Simulation summary

Within RPBE on rescaled rev-vdW-DF2 geometries, a layer of atomic O on the Rh(111) surface (5.3 O atoms/nm²) (remark: the same calculation in rev-vdW-DF2 missed its lab check on pure metals) is found to have a mean adsorption energy per O atom (O taken from gaseous H2O minus H2, negative if exothermic) of 0.69 eV.